Simulation summary

When CuFeF₃ (space group No. 14) is calculated with r²SCAN, the largest local spin magnetic moment μ_spin is 3.680 μB.